Computed values

Calculations on Zr2Cu2Sn in P4/mbm with DFT (r2SCAN) yield a density of states at the Fermi energy of 0.41 per eV per atom.
Calculations on BaVTe₃ in No. 36 with r²SCAN+rVV10 yield a density of states at the Fermi energy of 0.30 per eV per atom.
Calculations on La₄SnPS₂ in No. 10 with r²SCAN+rVV10 yield a density of states at the Fermi energy of 0.35 per eV per atom.
Calculations on ordered BaMg₂.₅Zn₁.₅ in No. 72 with DFT (r2SCAN) yield a density of states at the Fermi energy of 0.58 per eV per atom.
Calculations on Zr4Ir in I4/m with DFT (r2SCAN) yield a density of states at the Fermi energy of 1.03 per eV per atom.
Calculations on Sr₄AgSn₃ in No. 25 with DFT (r2SCAN) yield a density of states at the Fermi energy of 0.40 per eV per atom.
With DFT (r2SCAN), we obtain for Ti₃V₃N in No. 227 a density of states at the Fermi energy of 1.10 per eV per atom.
Calculations on LuCu₂Si₂ in No. 139 with DFT (r2SCAN) yield a density of states at the Fermi energy of 0.19 per eV per atom.